Crystal, Symmetry, Case, Theory, Energy difference ΔE with respect to the unstrained lattice [meV per atom], "Average in-plane normal stress (+ tensile, − compressive) [GPa]"
Sr2HfRuO6, No. 124, (001)-plane biaxial strain: +1.2%, MACE-MPA-0 (machine-learned potential), 2.993, 2.968